First-principles data

| compound | symmetry | theory | average interband ε_2 from 800 to 2500 nm | mean absorption cross section per unit volume of a small sphere in water at wavelengths from 700 to 1350 nm [μm² per μm³] | mean absorption cross section per unit volume of a small sphere in water at wavelengths from 400 to 700 nm [μm² per μm³] |
|---|---|---|---|---|---|
| HfRh | No. 221 | r²SCAN | 14.1 | 5.7 | 22.1 |
| AgAl | No. 198 | r²SCAN | 64.7 | 2.1 | 7.3 |
| α-niobium subcarbide | No. 62 | r²SCAN | 39.8 | 4.0 | 11.4 |
| Zr₂Ni₁₂P₇ | No. 174 | r²SCAN | 43.4 | 5.8 | 15.4 |
| YRu2Ge2 | I4/mmm | r²SCAN | 21.1 | 8.2 | 16.5 |
| YNi2Si2 | I4/mmm | r²SCAN | 26.9 | 7.2 | 21.8 |